Computed values

According to PET-OMat-S+D3(BJ) (machine-learned potential), LuBrI2 (space group P2_1/m, monoclinic) has an E_f of -1.79 eV/atom.
According to DFT (r2SCAN), ordered Hg0.75Mg0.25S (space group P-43m, cubic) has an E_f of -0.58 eV/atom.